Calculated properties

| crystal | system | method | remark | result |
|---|---|---|---|---|
| pair of neutral La and W atoms in vacuum | lowest state found, referenced to the free atoms | scalar-relativistic r2SCAN | not checked against measurements | interaction potential at an internuclear distance of 0.4 Å 8751.0 eV; interaction potential at an internuclear distance of 0.45 Å 6052.6 eV; interaction potential at an internuclear distance of 0.5 Å 4336.3 eV; interaction potential at an internuclear distance of 0.6 Å 2375.9 eV; interaction potential at an internuclear distance of 0.7 Å 1356.7 eV; interaction potential at an internuclear distance of 0.8 Å 802.2 eV |
| pair of neutral Be and Ni atoms in vacuum | lowest state found, referenced to the free atoms | scalar-relativistic LDA | not checked against measurements | interaction potential at an internuclear distance of 0.8 Å 40.48 eV; interaction potential at an internuclear distance of 0.9 Å 22.29 eV; interaction potential at an internuclear distance of 1 Å 12.06 eV; interaction potential at an internuclear distance of 1.1 Å 6.065 eV; interaction potential at an internuclear distance of 1.2 Å 2.398 eV; interaction potential at an internuclear distance of 1.3 Å 0.090 eV |
| an isolated pair of neutral Mo and Bi atoms | lowest electronic state found, relative to the separate atoms | scalar-relativistic Hartree-Fock | not checked against measurements | interaction potential at an internuclear distance of 0.4 Å 7945.7 eV; interaction potential at an internuclear distance of 0.45 Å 5559.8 eV; interaction potential at an internuclear distance of 0.5 Å 4001.1 eV; interaction potential at an internuclear distance of 0.6 Å 2227.4 eV; interaction potential at an internuclear distance of 0.7 Å 1304.9 eV; interaction potential at an internuclear distance of 0.8 Å 780.0 eV |
| pair of neutral Ge and Tc atoms in vacuum | lowest state found, referenced to the free atoms | scalar-relativistic PBE0 | not checked against measurements | interaction potential at an internuclear distance of 0.3 Å 8668.4 eV; interaction potential at an internuclear distance of 0.35 Å 5815.0 eV; interaction potential at an internuclear distance of 0.4 Å 4027.3 eV; interaction potential at an internuclear distance of 0.45 Å 2902.8 eV; interaction potential at an internuclear distance of 0.5 Å 2122.4 eV; interaction potential at an internuclear distance of 0.6 Å 1111.8 eV |
| pair of neutral Ca and Ni atoms in vacuum | lowest state found, referenced to the free atoms | scalar-relativistic LDA | not checked against measurements | interaction potential at an internuclear distance of 1.1 Å 34.24 eV; interaction potential at an internuclear distance of 1.2 Å 18.90 eV; interaction potential at an internuclear distance of 1.3 Å 9.426 eV; interaction potential at an internuclear distance of 1.4 Å 3.739 eV; interaction potential at an internuclear distance of 1.5 Å 0.424 eV; interaction potential at an internuclear distance of 1.6 Å -1.457 eV |
| pair of neutral Se and Ta atoms in vacuum | lowest state found, referenced to the free atoms | scalar-relativistic PBE0 | not checked against measurements | interaction potential at an internuclear distance of 0.35 Å 8517.0 eV; interaction potential at an internuclear distance of 0.4 Å 5787.8 eV; interaction potential at an internuclear distance of 0.45 Å 4071.8 eV; interaction potential at an internuclear distance of 0.5 Å 2928.4 eV; interaction potential at an internuclear distance of 0.6 Å 1537.7 eV; interaction potential at an internuclear distance of 0.7 Å 848.2 eV |
| pair of neutral Zn and Tc atoms in vacuum | lowest state found, referenced to the free atoms | scalar-relativistic CCSD(T) | not checked against measurements | interaction potential at an internuclear distance of 0.3 Å 8206.6 eV; interaction potential at an internuclear distance of 0.35 Å 5523.1 eV; interaction potential at an internuclear distance of 0.4 Å 3821.3 eV; interaction potential at an internuclear distance of 0.45 Å 2734.3 eV; interaction potential at an internuclear distance of 0.5 Å 2015.4 eV; interaction potential at an internuclear distance of 0.6 Å 1063.7 eV |
| pair of neutral He and Sn atoms in vacuum | lowest state found, referenced to the free atoms | scalar-relativistic ωB97M-V | not checked against measurements | interaction potential at an internuclear distance of 0.1 Å 6729.4 eV; interaction potential at an internuclear distance of 0.125 Å 4645.2 eV; interaction potential at an internuclear distance of 0.15 Å 3383.4 eV; interaction potential at an internuclear distance of 0.2 Å 2013.9 eV; interaction potential at an internuclear distance of 0.25 Å 1306.0 eV; interaction potential at an internuclear distance of 0.3 Å 877.4 eV |
| pair of neutral Ti and Re atoms in vacuum | lowest state found, referenced to the free atoms | scalar-relativistic ωB97M-V | not checked against measurements; lacks spin-orbit coupling, which matters here | interaction potential at an internuclear distance of 1.6 Å 1.998 eV; interaction potential at an internuclear distance of 1.8 Å -0.728 eV; interaction potential at an internuclear distance of 2 Å -1.238 eV |
| an isolated pair of neutral Xe and Bi atoms | lowest electronic state found, relative to the separate atoms | scalar-relativistic r2SCAN | not checked against measurements; lacks spin-orbit coupling, which matters here | interaction potential at an internuclear distance of 2 Å 11.51 eV; interaction potential at an internuclear distance of 2.2 Å 6.060 eV; interaction potential at an internuclear distance of 2.4 Å 3.369 eV; interaction potential at an internuclear distance of 2.6 Å 2.102 eV; interaction potential at an internuclear distance of 2.8 Å 1.486 eV; interaction potential at an internuclear distance of 3 Å 0.824 eV |
| pair of neutral Be and Nb atoms in vacuum | lowest state found, referenced to the free atoms | scalar-relativistic Hartree-Fock | not checked against measurements | interaction potential at an internuclear distance of 0.8 Å 88.45 eV; interaction potential at an internuclear distance of 0.9 Å 55.91 eV; interaction potential at an internuclear distance of 1 Å 35.61 eV; interaction potential at an internuclear distance of 1.1 Å 23.22 eV; interaction potential at an internuclear distance of 1.2 Å 15.78 eV; interaction potential at an internuclear distance of 1.3 Å 11.31 eV |
| pair of neutral Nb and Xe atoms in vacuum | lowest state found, referenced to the free atoms | scalar-relativistic Hartree-Fock | not checked against measurements | interaction potential at an internuclear distance of 2.4 Å 2.124 eV; interaction potential at an internuclear distance of 2.6 Å 1.080 eV; interaction potential at an internuclear distance of 2.8 Å 0.575 eV; interaction potential at an internuclear distance of 3 Å 0.333 eV |
| pair of neutral Ca and Cs atoms in vacuum | lowest state found, referenced to the free atoms | scalar-relativistic MP2 | not checked against measurements | interaction potential at an internuclear distance of 2.8 Å 1.946 eV; interaction potential at an internuclear distance of 3 Å 1.359 eV; interaction potential at an internuclear distance of 3.25 Å 0.824 eV; interaction potential at an internuclear distance of 3.5 Å 0.465 eV; interaction potential at an internuclear distance of 3.75 Å 0.240 eV; interaction potential at an internuclear distance of 4 Å 0.113 eV |
| an isolated pair of neutral Sr and Rh atoms | lowest electronic state found, relative to the separate atoms | scalar-relativistic r2SCAN | not checked against measurements | interaction potential at an internuclear distance of 1.3 Å 41.85 eV; interaction potential at an internuclear distance of 1.4 Å 24.60 eV; interaction potential at an internuclear distance of 1.5 Å 13.69 eV; interaction potential at an internuclear distance of 1.6 Å 6.858 eV; interaction potential at an internuclear distance of 1.8 Å 0.220 eV; interaction potential at an internuclear distance of 2 Å -1.835 eV |
| pair of neutral Ni and Cu atoms in vacuum | lowest state found, referenced to the free atoms | scalar-relativistic MP2 | not checked against measurements | interaction potential at an internuclear distance of 0.8 Å 230.7 eV; interaction potential at an internuclear distance of 0.9 Å 138.8 eV; interaction potential at an internuclear distance of 1 Å 83.13 eV; interaction potential at an internuclear distance of 1.1 Å 49.88 eV; interaction potential at an internuclear distance of 1.3 Å 18.16 eV; interaction potential at an internuclear distance of 1.4 Å 10.64 eV |
| pair of neutral Ti and Pb atoms in vacuum | lowest state found, referenced to the free atoms | scalar-relativistic ωB97M-V | not checked against measurements; lacks spin-orbit coupling, which matters here | interaction potential at an internuclear distance of 1 Å 191.7 eV; interaction potential at an internuclear distance of 1.1 Å 128.1 eV; interaction potential at an internuclear distance of 1.2 Å 86.50 eV; interaction potential at an internuclear distance of 1.3 Å 58.61 eV; interaction potential at an internuclear distance of 1.4 Å 39.79 eV; interaction potential at an internuclear distance of 1.5 Å 26.75 eV |
| pair of neutral Xe and Tl atoms in vacuum | lowest state found, referenced to the free atoms | scalar-relativistic LDA | not checked against measurements | interaction potential at an internuclear distance of 0.9 Å 591.4 eV; interaction potential at an internuclear distance of 1 Å 376.3 eV; interaction potential at an internuclear distance of 1.1 Å 242.7 eV |
| isolated system of two neutral technetium atoms | lowest state found, referenced to the free atoms | scalar-relativistic r2SCAN | not checked against measurements | interaction potential at an internuclear distance of 0.3 Å 10920.6 eV; interaction potential at an internuclear distance of 0.35 Å 7470.9 eV; interaction potential at an internuclear distance of 0.4 Å 5238.8 eV; interaction potential at an internuclear distance of 0.45 Å 3679.7 eV; interaction potential at an internuclear distance of 0.5 Å 2667.6 eV; interaction potential at an internuclear distance of 0.6 Å 1511.8 eV |
| pair of neutral Hf and Ir atoms in vacuum | lowest state found, referenced to the free atoms | scalar-relativistic LDA | not checked against measurements | interaction potential at an internuclear distance of 1 Å 266.9 eV |
| pair of neutral Fe and Ag atoms in vacuum | lowest state found, referenced to the free atoms | scalar-relativistic PBE0 | not checked against measurements | interaction potential at an internuclear distance of 2.2 Å -0.560 eV |
| pair of neutral Nb and Bi atoms in vacuum | lowest state found, referenced to the free atoms | scalar-relativistic PBE0 | not checked against measurements; lacks spin-orbit coupling, which matters here | interaction potential at an internuclear distance of 1.8 Å 10.86 eV; interaction potential at an internuclear distance of 2 Å 3.226 eV; interaction potential at an internuclear distance of 2.2 Å -0.433 eV; interaction potential at an internuclear distance of 2.4 Å -1.783 eV |
| pair of neutral Zr and Te atoms in vacuum | lowest state found, referenced to the free atoms | scalar-relativistic PBE0 | not checked against measurements | interaction potential at an internuclear distance of 0.35 Å 8213.9 eV; interaction potential at an internuclear distance of 0.4 Å 5632.2 eV; interaction potential at an internuclear distance of 0.45 Å 4025.6 eV; interaction potential at an internuclear distance of 0.5 Å 2988.5 eV; interaction potential at an internuclear distance of 0.6 Å 1729.3 eV; interaction potential at an internuclear distance of 0.7 Å 1017.4 eV |
| an isolated pair of neutral B and Ne atoms | lowest electronic state found, relative to the separate atoms | scalar-relativistic ωB97M-V | not checked against measurements | interaction potential at an internuclear distance of 0.25 Å 794.2 eV; interaction potential at an internuclear distance of 0.3 Å 556.7 eV; interaction potential at an internuclear distance of 0.35 Å 409.9 eV; interaction potential at an internuclear distance of 0.4 Å 301.0 eV; interaction potential at an internuclear distance of 0.45 Å 220.6 eV; interaction potential at an internuclear distance of 0.5 Å 161.5 eV |
| pair of neutral Br and Nb atoms in vacuum | lowest state found, referenced to the free atoms | scalar-relativistic PBE0 | not checked against measurements | interaction potential at an internuclear distance of 0.3 Å 9032.5 eV; interaction potential at an internuclear distance of 0.35 Å 6034.5 eV; interaction potential at an internuclear distance of 0.4 Å 4199.3 eV; interaction potential at an internuclear distance of 0.45 Å 3053.6 eV; interaction potential at an internuclear distance of 0.5 Å 2220.2 eV; interaction potential at an internuclear distance of 0.6 Å 1183.0 eV |
| pair of neutral Ga and Ag atoms in vacuum | lowest state found, referenced to the free atoms | scalar-relativistic PBE0 | not checked against measurements | interaction potential at an internuclear distance of 2.2 Å -1.375 eV |
| an isolated pair of neutral Ca and Cu atoms | lowest electronic state found, relative to the separate atoms | scalar-relativistic r2SCAN | not checked against measurements | interaction potential at an internuclear distance of 0.2 Å 10786.0 eV; interaction potential at an internuclear distance of 0.25 Å 6602.8 eV; interaction potential at an internuclear distance of 0.3 Å 4238.2 eV; interaction potential at an internuclear distance of 0.35 Å 2860.6 eV; interaction potential at an internuclear distance of 0.4 Å 2024.3 eV; interaction potential at an internuclear distance of 0.45 Å 1481.0 eV |
| pair of neutral Zn and Tl atoms in vacuum | lowest state found, referenced to the free atoms | scalar-relativistic LDA | not checked against measurements; lacks spin-orbit coupling, which matters here | interaction potential at an internuclear distance of 1.1 Å 127.6 eV; interaction potential at an internuclear distance of 1.2 Å 80.99 eV; interaction potential at an internuclear distance of 1.3 Å 51.88 eV; interaction potential at an internuclear distance of 1.4 Å 33.30 eV; interaction potential at an internuclear distance of 1.5 Å 21.31 eV; interaction potential at an internuclear distance of 1.6 Å 13.57 eV |
| pair of neutral Al and Ir atoms in vacuum | lowest state found, referenced to the free atoms | scalar-relativistic PBE0 | not checked against measurements | interaction potential at an internuclear distance of 0.25 Å 9386.8 eV; interaction potential at an internuclear distance of 0.3 Å 5992.5 eV; interaction potential at an internuclear distance of 0.35 Å 4022.6 eV; interaction potential at an internuclear distance of 0.4 Å 2804.5 eV; interaction potential at an internuclear distance of 0.45 Å 1997.5 eV; interaction potential at an internuclear distance of 0.5 Å 1444.3 eV |
| an isolated pair of neutral Mg and Au atoms | lowest electronic state found, relative to the separate atoms | scalar-relativistic r2SCAN | not checked against measurements | interaction potential at an internuclear distance of 0.25 Å 8963.9 eV; interaction potential at an internuclear distance of 0.3 Å 5740.8 eV; interaction potential at an internuclear distance of 0.35 Å 3866.2 eV; interaction potential at an internuclear distance of 0.4 Å 2704.1 eV; interaction potential at an internuclear distance of 0.45 Å 1934.6 eV; interaction potential at an internuclear distance of 0.5 Å 1405.7 eV |
| pair of neutral Na and Cr atoms in vacuum | lowest state found, referenced to the free atoms | scalar-relativistic LDA | not checked against measurements | interaction potential at an internuclear distance of 0.45 Å 764.7 eV; interaction potential at an internuclear distance of 0.5 Å 551.9 eV; interaction potential at an internuclear distance of 0.6 Å 309.7 eV; interaction potential at an internuclear distance of 0.7 Å 190.8 eV; interaction potential at an internuclear distance of 0.8 Å 125.6 eV; interaction potential at an internuclear distance of 0.9 Å 83.86 eV |
| isolated system of two neutral beryllium atoms | lowest state found, referenced to the free atoms | scalar-relativistic ωB97M-V | not checked against measurements | interaction potential at an internuclear distance of 0.6 Å 42.98 eV; interaction potential at an internuclear distance of 0.7 Å 29.49 eV; interaction potential at an internuclear distance of 0.8 Å 21.54 eV; interaction potential at an internuclear distance of 0.9 Å 16.23 eV; interaction potential at an internuclear distance of 1 Å 12.25 eV; interaction potential at an internuclear distance of 1.1 Å 9.126 eV |
| pair of neutral Ca and I atoms in vacuum | lowest state found, referenced to the free atoms | scalar-relativistic CCSD(T) | not checked against measurements | interaction potential at an internuclear distance of 0.3 Å 7063.4 eV; interaction potential at an internuclear distance of 0.35 Å 4767.0 eV; interaction potential at an internuclear distance of 0.4 Å 3354.9 eV; interaction potential at an internuclear distance of 0.45 Å 2447.3 eV; interaction potential at an internuclear distance of 0.5 Å 1835.7 eV; interaction potential at an internuclear distance of 0.6 Å 1050.0 eV |